Simulation summary

r2SCAN + SOC predicts that RbNaZnTe2 [C2/c] has a valence spin splitting of 0.00 meV, a valence spin splitting coefficient α of 0.00 eV Å, a conduction spin splitting of 0.00 meV and a conduction spin splitting coefficient α of 0.00 eV Å.

r2SCAN + SOC gives K3Ga2(PO4)3 [Pna21] a valence spin splitting of 0.00 meV and a conduction spin splitting of 0.00 meV.

r2SCAN + SOC predicts that FrBiCl14 [P1] has a valence spin splitting of 4 meV, a valence spin splitting coefficient α of 0.09 eV Å, a conduction spin splitting of 34 meV and a conduction spin splitting coefficient α of 0.21 eV Å.

r2SCAN + SOC gives C13H13N3OS [P2_1] a valence spin splitting of 11 meV and a conduction spin splitting of 0.00 meV.

r2SCAN + SOC predicts that Rb2LiAlP2 [Ibam] has a valence spin splitting of 0.00 meV, a valence spin splitting coefficient α of 0.00 eV Å, a conduction spin splitting of 0.00 meV and a conduction spin splitting coefficient α of 0.00 eV Å.

r2SCAN + SOC gives RbAtBr2 [R-3m] a valence spin splitting of 0.00 meV, a valence spin splitting coefficient α of 0.00 eV Å, a conduction spin splitting of 0.00 meV and a conduction spin splitting coefficient α of 0.00 eV Å.

r2SCAN + SOC gives KCa2(HPO4)(H2PO4)3·2H2O [P1] a valence spin splitting of 3 meV and a conduction spin splitting of 0.00 meV.

r2SCAN + SOC gives C4H6O2S4 [P-1] a valence spin splitting of 0.00 meV, a valence spin splitting coefficient α of 0.00 eV Å, a conduction spin splitting of 0.00 meV and a conduction spin splitting coefficient α of 0.00 eV Å.